First-principles data

| crystal | symmetry | case | theory | work function [eV] |
|---|---|---|---|---|
| Li2AgGa2 | R-3m | (01-12) surface | r²SCAN | 3.29 |
| (01-18)-oriented Sc3NaSe4 surface | No. 166 | - | r2SCAN+rVV10 | 3.21 |
| (21-30)-oriented RuZr5Sb3 surface | No. 193 | - | GGA-PBEsol | 3.94 |
| (10-10)-oriented Ti4GeN3 surface | No. 194 | - | r²SCAN | 3.12 |
| (101)-oriented Rh4FeSi2 surface | No. 62 | - | r²SCAN | 4.43 |
| (210)-oriented ZnPtCa surface | No. 62 | - | r²SCAN | 3.29 |
| (103)-oriented Al2Au2Na surface | No. 129 | - | r²SCAN | 4.04 |
| (21-31)-oriented Zn3RuSc2 surface | No. 166 | - | r2SCAN+rVV10 | 3.68 |
| (311)-oriented C15 Fe2Y surface | - | - | r2SCAN+rVV10 | 3.36 |
| (110)-oriented In9Ni4Tb11 surface | No. 65 | no spin | r²SCAN | 3.35 |
| (201)-oriented Nb5ZrC5 surface | No. 12 | - | GGA-PBEsol | 3.47 |
| (100)-oriented NiGeSb surface | No. 14 | another cut, no spin | r2SCAN+rVV10 | 4.70 |